Computed values

We ran DFT (PBEsol) on the (010) surface of Ir₃Mg₂Zn₃ in No. 38 (11.8 Å film) and found that its work function is 4.61 eV.